Calculated properties

MgGaAlTe₄ in I4̄, tetragonal, temperature: 300 by Boltzmann equation in PET-MAD, on a structure that the potential relaxed and DFT didn't → relative coherence contribution to the lattice thermal conductivity at room temperature (BTE, machine-learned potential) 0.64 %, 4-phonon scattering normalised by total scattering for heat-transporting modes at room temperature (phonon Boltzmann equation, MLFF) 8.4 %, phonon mean free path at which the normalized cumulative κL reaches 0.5 (BTE with an MLFF, T = 300 K) 96.8 nm, a-axis lattice thermal conductivity at room temperature (BTE, machine-learned potential) 4.64 W/(m·K), b-axis lattice thermal conductivity at room temperature (machine-learned interatomic potential, phonon BTE) 4.64 W/(m·K), lattice thermal conductivity along [001] at room temperature obtained by solving the BTE with MLIP force constants 6.51 W/(m·K)
TbGa3(BO3)4 in R32, temperature: 300 by Boltzmann equation in PET-OMat, on a structure that the potential relaxed and DFT didn't → relative coherence contribution to the lattice thermal conductivity at room temperature (BTE, machine-learned potential) 16.65 %, 4-phonon scattering normalised by total scattering for heat-transporting modes at room temperature (phonon Boltzmann equation, MLFF) 11.9 %, phonon mean free path at which the normalized cumulative κL reaches 0.5 (BTE with an MLFF, T = 300 K) 7.4 nm, a-axis lattice thermal conductivity at room temperature (BTE, machine-learned potential) 2.92 W/(m·K), b-axis lattice thermal conductivity at room temperature (machine-learned interatomic potential, phonon BTE) 2.92 W/(m·K), lattice thermal conductivity along [001] at room temperature obtained by solving the BTE with MLIP force constants 4.34 W/(m·K)